HSE06 run on Cr2TeO6, (001) film, about 9 Å thick, with Se for the outermost O finished: near-Fermi-level density of states (DOS, window half-width ≈ 0.2 eV) = 0.155 states/eV per atom, electron spin polarization in an energy window around EF = 64.97 %, maximum local spin moment = 2.602 μB
HISS run on CaNi₂Cu₄ (space group I4/mmm, No. 139), (101)-oriented surface, 7.6 Å film finished: near-Fermi-level density of states (DOS, window half-width ≈ 0.2 eV) = 0.310 states/eV per atom
vdW-DF-C09 run on MgHfPtZn (space group F4̄3m, No. 216) finished: near-Fermi-level density of states (DOS, window half-width ≈ 0.4 eV) = 0.418 states/eV per atom
r²SCAN run on Ni₃AuZn₂ (space group P4/mmm, No. 123), (110)-oriented surface, 7.9 Å film finished: near-Fermi-level density of states (DOS, window half-width ≈ 0.2 eV) = 0.487 states/eV per atom
r²SCAN run on Cs₂AuBi (space group Cmcm, No. 63), P incorporated on the Bi sublattice, 1 in 8 finished: lattice parameter a = 11.79 Å, cell length b = 7.926 Å, length of lattice vector c = 7.478 Å, average bond length at the dopant site (2 nearest neighbors) = 2.373 Å, volumetric strain based on volume per atom = -2.368 %
PBEsol run on GaGe₂Sb (space group I4̄2d, No. 122) finished: near-Fermi-level density of states (DOS, window half-width ≈ 0.4 eV) = 0.073 states/eV per atom, polycrystalline shear modulus in the Voigt-Reuss-Hill approximation = 34.15 GPa, isotropic Young's modulus in the Voigt–Reuss–Hill (VRH) scheme = 85.10 GPa, elastic constant C11 = 87.90 GPa, elastic constant C12 = 40.50 GPa, elastic constant C13 = 39.01 GPa
PBEsol run on Rh4Ni (space group R-3m), (10-11) surface, 9.2 Å film finished: near-Fermi-level density of states (DOS, window half-width ≈ 0.2 eV) = 1.665 states/eV per atom, electron spin polarization in an energy window around EF = -9.19 %, maximum local spin moment = 0.577 μB
r2SCAN+rVV10 run on Y3Fe8Ni (space group R-3m) finished: near-Fermi-level density of states (DOS, window half-width ≈ 0.4 eV) = 0.670 states/eV per atom, electron spin polarization in an energy window around EF = -47.61 %, maximum local spin moment = 2.707 μB
r2SCAN+D3(BJ)-ATM run on MgZrO₃ (space group R3̄, No. 148), (101̄1)-oriented surface, 8.8 Å film finished: electron affinity (EA) = 2.38 eV
HISS run on BaPdTe, film with its surfaces parallel to the (110) planes, about 11 Å thick (on the ordered crystal's own axes) finished: calculated energy band gap = 1.28 eV
PBEsol run on CrAl₂ (space group I4₁/amd, No. 141), (001)-oriented surface, 5.8 Å film finished: near-Fermi-level density of states (DOS, window half-width ≈ 0.2 eV) = 0.791 states/eV per atom, electron spin polarization in an energy window around EF = 7.74 %, maximum local spin moment = 2.609 μB
r²SCAN run on Ba₂LaO₃ (space group Immm, No. 71) finished: enthalpy of formation = -2.92 eV/atom